Computed values

[rVV10] W3MoS5Te3 [P3m1], neutral Mo-on-W antisite (site 2 of 3), 36-atom cell: average outward breathing displacement of the defect's nearest neighbours = 0.006 Å, largest displacement magnitude among host-lattice atoms = 0.012 Å
[r²SCAN] monoclinic Hf2NbVN4 [Cm]: cell length a = 10.29 Å, b lattice parameter = 3.122 Å, c = 5.527 Å
[r²SCAN] Ti2TaW3N6 [Pmm2]: density of states N(E) averaged over approximately EF ± 0.4 eV = 0.206 states/eV per atom
[PET-OMAD-S (machine-learned potential)] SnSb3 [Pmm2], neutral Sn vacancy, 32-atom cell, Sn-rich: energy of formation = 1.33 eV
[rVV10] orthorhombic V2TiMoS8 [Pmm2], neutral S vacancy (next to 2 Ti and 1 V), 24-atom supercell, referenced to the pure elements: energy of formation = 1.51 eV
[HSE06] monoclinic Nb3CN2 [P2_1]: density of states N(E) averaged over approximately EF ± 0.4 eV = 0.270 states/eV per atom
[HSE06] hexagonal SrTiSn3 [P6_3/mmc], Nb-on-Ti substitution, 1-in-6 replacement: density of states N(E) averaged over approximately EF ± 0.4 eV = 0.401 states/eV per atom
[r²SCAN] Cu8Sn [I4/mmm]: cell length a = 7.799 Å, c = 3.724 Å, density ρ = 9.194 g/cm3, avg. NN distance rNN = 2.509 Å, shortest nearest-neighbor distance = 2.478 Å
[GGA-PBEsol] orthorhombic Hf2ZrN [Pnna]: lowest q = 0 optical phonon frequency ν_opt (minus sign if imaginary) = 67.86 cm⁻¹
[PET-OMat-S (machine-learned potential)] tetragonal Mn2ZrGe2 [I4/mmm]: incompressibility = 133 GPa
[r²SCAN] delafossite YCuO2 [R-3m], Si-on-O substitution, with 3.12% silicon: theoretical width of the largest electronic gap close to EF = 1.192 eV, theoretical electronic gap between occupied and empty levels = 1.192 eV; vs experimental value: undoped YCuO2 (phase not stated): optical gap 3.5 eV
[HSE06] LaPd4Ge2 [P42/mnm], Sn substituting for Ge, 1 in 8: density of states N(E) averaged over approximately EF ± 0.4 eV = 0.425 states/eV per atom
[HSE06] TiNi3Si8 [R-3m], Co substituting for Ni (site 2 of 2), 1 in 12: substitution energy = -0.44 eV
[HSE06] A-type Y2O3 [P-3m1]: theoretical width of the largest electronic gap close to EF = 5.770 eV, theoretical electronic gap between occupied and empty levels = 5.770 eV; vs experimental value: Y2O3 (Ia-3): band gap 5.5 eV
[HSE06+D3] trigonal CdI2 [P-3m1], isolated sheet, 4-layer stack: avg. NN distance rNN = 3.001 Å, geometric thickness (center to center of the outermost atoms) = 24.42 Å, average spacing between neighboring layers = 7.003 Å
[LDA] monoclinic Ga2AlBAs4 (0 1 0) [Cm], 7.7-Å-thick slab: conduction band minimum below the vacuum level = 4.34 eV
[r2SCAN+SOC] tetragonal HfNi2Si2 [I4/mmm]: density of states N(E) averaged over approximately EF ± 0.4 eV = 0.527 states/eV per atom
[GGA-PBEsol] Ag2SiTe3 [P21/c], (010) surface, 3.6 Å film: ionization potential = 5.28 eV
[r²SCAN] TiRuIrAl [F-43m], (110) surface, 8.5 Å film: specific surface energy = 2.82 J m⁻²
[r²SCAN] Cs2UBr6 [Fm-3m] (remark: doubtful: it includes the strain energy of another functional's geometry): enthalpy of formation = -2.02 eV/atom
[LDA] Pu2Pd2In [P4/mbm], (100) surface, 3.7 Å film (remark: not the ground state): magnetic moment = 2.29 μB/atom
[r2SCAN+D3(BJ)] triclinic ordered SnS1.5Te0.5 [P1], As-on-Te substitution (site 1 of 2), 1-in-4 replacement (remark: doubtful): substitution energy = 0.68 eV
[HSE06] rhombohedral Ir2Cu3 (10-11) [R-3m], 9.2-Å-thick slab: theoretical band-gap energy = 0.00 eV
[r²SCAN] VB3 [C2/m], (001) surface, 16.5 Å film: avg. NN distance rNN = 1.838 Å, slab thickness between the outermost nuclei = 14.85 Å, shortest nearest-neighbor distance = 1.702 Å